Computed values

MnFePt$_{2}$Ni$_{4}$ (Pmmm, No. 47) / PET-OMat-S (machine-learned potential) / shear modulus (Hill average): 94.95 GPa / Young's modulus (Hill average): 236.8 GPa / Poisson's ratio (Hill average): 0.247 / longitudinal speed of sound in a polycrystal: 4.812 km/s / transverse speed of sound in a polycrystal: 2.791 km/s / elastic Debye temperature: 397.0 K